Simulation summary

r²SCAN run on amorphous 3:1:2 indium-gallium-zinc oxide, In atom (with a share of the trapped electrons; neighbours O at 2.22, 2.30, 2.31 and 2.42 Å; nearest metal Ga at 2.57 Å; 2.07 Å from the defect) at an O vacancy holding one H (charge -1; as H on metal; the missing O was bonded to 2 In, 1 Ga and 1 Zn; nearest metals Ga at 1.9 Å, Zn at 1.9 Å, In at 2.1 Å, In at 2.3 Å and In at 3.7 Å) (remark: a learned potential made the glass; metals trap two of the electrons, and in HSE06 such forms are almost never as stable as charge +1) finished: gain ΔNs in sphere-integrated s-state occupation, referenced to the same atom in the defect-free system = 0.21
r²SCAN run on amorphous In-Ga-Zn oxide (In:Ga:Zn = 1:3:2), Ga atom (with a share of the trapped electrons; neighbours O at 1.82, 1.86 and 1.90 Å; nearest metal In at 2.60 Å; 3.54 Å from the defect) at an O vacancy holding one H (charge -1; as H on metal; the missing O was bonded to 1 In, 1 Ga and 1 Zn; nearest metals Zn at 1.8 Å, In at 2.3 Å, Ga at 2.8 Å, Zn at 3.2 Å and Ga at 3.5 Å) (remark: a learned potential made the glass; metals trap two of the electrons, and in HSE06 such forms are almost never as stable as charge +1; includes a lasting rearrangement of the glass) finished: gain ΔNs in sphere-integrated s-state occupation, referenced to the same atom in the defect-free system = 0.08
r²SCAN run on amorphous InGaZnO4, In atom (with a share of the trapped electrons; neighbours O at 2.10, 2.17 and 2.22 Å; nearest metal Ga at 2.57 Å; 5.11 Å from the defect) at an O vacancy holding one H (charge -1; as H on metal; the missing O was bonded to 1 In, 1 Ga and 2 Zn; nearest metals Zn at 1.9 Å, Zn at 2.1 Å, In at 2.7 Å, Ga at 2.7 Å and Zn at 3.1 Å) (remark: a learned potential made the glass; metals trap two of the electrons, and in HSE06 such forms are almost never as stable as charge +1) finished: gain ΔNs in sphere-integrated s-state occupation, referenced to the same atom in the defect-free system = 0.20
r²SCAN run on amorphous In-Zn oxide (In:Zn = 1:1), In atom (with a share of the trapped electrons; neighbours O at 2.16, 2.17 and 2.25 Å; nearest metal In at 2.93 Å; 4.36 Å from the defect) at interstitial H (charge -1; as a hydroxyl; nearest metals Zn at 2.5 Å, In at 2.6 Å, In at 2.7 Å, Zn at 2.8 Å and In at 2.8 Å) (remark: a learned potential made the glass; it may ionize in a larger cell; metals trap two of the electrons, and in HSE06 such forms are almost never as stable as charge +1; includes a lasting rearrangement of the glass) finished: gain ΔNs in sphere-integrated s-state occupation, referenced to the same atom in the defect-free system = 0.18
r²SCAN run on amorphous 1:4:1 indium-gallium-zinc oxide, In atom (with a share of the trapped electrons; neighbours O at 2.09, 2.25, 2.34 and 2.45 Å; nearest metal Ga at 2.61 Å; 1.09 Å from the defect) at an O vacancy (charge 0; the missing O was bonded to 1 In and 2 Ga; nearest metals In at 1.1 Å, Ga at 1.5 Å, Ga at 3.2 Å, Ga at 3.3 Å and Ga at 3.4 Å) (remark: a learned potential made the glass; includes a lasting rearrangement of the glass) finished: gain ΔNs in sphere-integrated s-state occupation, referenced to the same atom in the defect-free system = 0.17
r²SCAN run on amorphous 3:1:1 indium-gallium-zinc oxide, In atom (with a share of the trapped electrons; neighbours O at 2.13, 2.14, 2.18 and 2.22 Å; nearest metal In at 3.24 Å; 1.91 Å from the defect) at an O vacancy (charge 0; the missing O was bonded to 3 In; nearest metals In at 1.9 Å, In at 1.9 Å, In at 2.0 Å, Ga at 3.5 Å and In at 3.8 Å) (remark: a learned potential made the glass) finished: gain ΔNs in sphere-integrated s-state occupation, referenced to the same atom in the defect-free system = 0.06
r²SCAN run on amorphous 5:1:6 indium-gallium-zinc oxide, Zn atom (with a share of the trapped electrons; neighbours O at 1.93, 2.08 and 2.13 Å; nearest metal Zn at 2.46 Å; 1.64 Å from the defect) at an O vacancy holding one H (charge -1; as H on metal; the missing O was bonded to 1 In and 3 Zn; nearest metals Zn at 1.6 Å, Zn at 1.8 Å, In at 2.0 Å, Zn at 2.2 Å and Zn at 3.1 Å) (remark: a learned potential made the glass; it may ionize in a larger cell; metals trap two of the electrons, and in HSE06 such forms are almost never as stable as charge +1) finished: gain ΔNs in sphere-integrated s-state occupation, referenced to the same atom in the defect-free system = 0.10
r²SCAN run on amorphous 10:1:1 indium-gallium-zinc oxide, In atom (with a share of the trapped electrons; neighbours O at 2.13, 2.14 and 2.19 Å; nearest metal In at 3.00 Å; 2.39 Å from the defect) at interstitial H (charge -1; as a hydroxyl; nearest metals In at 2.4 Å, In at 2.5 Å, In at 2.6 Å, In at 2.7 Å and In at 2.9 Å) (remark: a learned potential made the glass; the structure isn't a minimum in HSE06; it may ionize in a larger cell; metals trap two of the electrons, and in HSE06 such forms are almost never as stable as charge +1; includes a lasting rearrangement of the glass) finished: gain ΔNs in sphere-integrated s-state occupation, referenced to the same atom in the defect-free system = 0.22
r²SCAN run on amorphous In-Ga-Zn oxide (In:Ga:Zn = 1:3:6), In atom (with a share of the trapped electrons; neighbours O at 2.07, 2.14 and 2.23 Å; nearest metal Zn at 2.59 Å; 2.91 Å from the defect) at interstitial H (charge -1; as a hydroxyl; nearest metals Zn at 2.4 Å, Zn at 2.7 Å, In at 2.7 Å, In at 2.7 Å and In at 2.8 Å) (remark: a learned potential made the glass; metals trap two of the electrons, and in HSE06 such forms are almost never as stable as charge +1; includes a lasting rearrangement of the glass) finished: gain ΔNs in sphere-integrated s-state occupation, referenced to the same atom in the defect-free system = 0.16
r²SCAN run on amorphous In-Ga-Zn oxide (In:Ga:Zn = 2:3:1), In atom (with a share of the trapped electrons; neighbours O at 2.15, 2.17, 2.18, 2.22 and 2.31 Å; nearest metal Ga at 2.84 Å; 2.53 Å from the defect) at an O vacancy holding one H (charge -1; as H on metal; the missing O was bonded to 1 In and 2 Ga; nearest metals Ga at 1.6 Å, Ga at 2.2 Å, In at 2.5 Å, Ga at 2.7 Å and Ga at 3.5 Å) (remark: a learned potential made the glass; it may ionize in a larger cell; metals trap two of the electrons, and in HSE06 such forms are almost never as stable as charge +1) finished: gain ΔNs in sphere-integrated s-state occupation, referenced to the same atom in the defect-free system = 0.06
r²SCAN run on amorphous 1:2:1 indium-gallium-zinc oxide, In atom (with a share of the trapped electrons; neighbours O at 2.12, 2.12, 2.17 and 2.31 Å; nearest metal Ga at 2.56 Å; 1.72 Å from the defect) at an O vacancy (charge 0; the missing O was bonded to 1 In, 2 Ga and 1 Zn; nearest metals Ga at 1.6 Å, In at 1.7 Å, Ga at 2.1 Å, Zn at 2.5 Å and Zn at 3.6 Å) (remark: a learned potential made the glass) finished: gain ΔNs in sphere-integrated s-state occupation, referenced to the same atom in the defect-free system = 0.10
r²SCAN run on amorphous 1:1:4 indium-gallium-zinc oxide, In atom (with a share of the trapped electrons; neighbours O at 2.16, 2.24 and 2.33 Å; nearest metal Zn at 2.65 Å; 4.11 Å from the defect) at an O vacancy holding one H (charge -1; as H on metal; the missing O was bonded to 1 Ga and 3 Zn; nearest metals Ga at 1.7 Å, Zn at 2.0 Å, Zn at 2.5 Å, Zn at 2.6 Å and Zn at 3.3 Å) (remark: a learned potential made the glass; it may ionize in a larger cell; metals trap two of the electrons, and in HSE06 such forms are almost never as stable as charge +1; includes a lasting rearrangement of the glass) finished: gain ΔNs in sphere-integrated s-state occupation, referenced to the same atom in the defect-free system = 0.27
r²SCAN run on amorphous In-Ga-Zn oxide (In:Ga:Zn = 5:1:3), In atom (with a share of the trapped electrons; neighbours O at 2.07, 2.22, 2.23, 2.36 and 2.42 Å; nearest metal In at 3.01 Å; 2.06 Å from the defect) at an O vacancy (charge 0; the missing O was bonded to 4 In; nearest metals In at 1.7 Å, In at 1.9 Å, In at 2.1 Å, In at 2.6 Å and Zn at 3.2 Å) (remark: a learned potential made the glass; it may ionize in a larger cell) finished: gain ΔNs in sphere-integrated s-state occupation, referenced to the same atom in the defect-free system = 0.06
r²SCAN run on amorphous In-Ga-Zn oxide (In:Ga:Zn = 2:1:2), Zn atom (with a share of the trapped electrons; neighbours O at 1.97, 1.99 and 2.43 Å; nearest metal Zn at 2.42 Å; 3.52 Å from the defect) at interstitial H (charge -1; as a hydroxyl; nearest metals Zn at 2.6 Å, In at 2.7 Å, In at 2.7 Å, In at 2.8 Å and Zn at 3.0 Å) (remark: a learned potential made the glass; metals trap two of the electrons, and in HSE06 such forms are almost never as stable as charge +1; includes a lasting rearrangement of the glass) finished: gain ΔNs in sphere-integrated s-state occupation, referenced to the same atom in the defect-free system = 0.12
r²SCAN run on amorphous Ga2O3, Ga atom (with a share of the trapped electrons; neighbours O at 1.87, 1.96 and 2.02 Å; nearest metal Ga at 2.63 Å; 1.26 Å from the defect) at an O vacancy (charge 0; the missing O was bonded to 2 Ga; nearest metals Ga at 1.3 Å, Ga at 1.6 Å, Ga at 3.0 Å, Ga at 3.5 Å and Ga at 3.7 Å) (remark: a learned potential made the glass; includes a lasting rearrangement of the glass) finished: gain ΔNs in sphere-integrated s-state occupation, referenced to the same atom in the defect-free system = 0.10
r²SCAN run on amorphous In-Ga-Zn oxide (In:Ga:Zn = 2:1:1), In atom (with a share of the trapped electrons; neighbours O at 2.08, 2.19, 2.29, 2.49 and 2.51 Å; nearest metal Ga at 2.62 Å; 2.97 Å from the defect) at interstitial H (charge -1; as a hydroxyl; nearest metals In at 2.8 Å, In at 2.8 Å, In at 2.9 Å, In at 3.0 Å and In at 3.1 Å) (remark: a learned potential made the glass; it may ionize in a larger cell; metals trap two of the electrons, and in HSE06 such forms are almost never as stable as charge +1; includes a lasting rearrangement of the glass) finished: gain ΔNs in sphere-integrated s-state occupation, referenced to the same atom in the defect-free system = 0.12
r²SCAN run on amorphous In-Ga-O with In:Ga = 1:1, Ga atom (with a share of the trapped electrons; neighbours O at 1.86, 1.88 and 1.89 Å; nearest metal Ga at 2.45 Å; 1.58 Å from the defect) at an O vacancy (charge 0; the missing O was bonded to 1 In and 2 Ga; nearest metals Ga at 1.4 Å, Ga at 1.6 Å, In at 2.6 Å, In at 3.8 Å and In at 3.9 Å) (remark: a learned potential made the glass) finished: gain ΔNs in sphere-integrated s-state occupation, referenced to the same atom in the defect-free system = 0.06
r²SCAN run on amorphous In-Zn-O with In:Zn = 1:3, Zn atom (with a share of the trapped electrons; neighbours O at 1.94, 2.06 and 2.33 Å; nearest metal Zn at 2.44 Å; 2.71 Å from the defect) at interstitial H (charge -1; as a hydroxyl; nearest metals Zn at 2.2 Å, Zn at 2.4 Å, Zn at 2.4 Å, In at 2.6 Å and Zn at 2.7 Å) (remark: a learned potential made the glass; it may ionize in a larger cell; metals trap two of the electrons, and in HSE06 such forms are almost never as stable as charge +1; includes a lasting rearrangement of the glass) finished: gain ΔNs in sphere-integrated s-state occupation, referenced to the same atom in the defect-free system = 0.07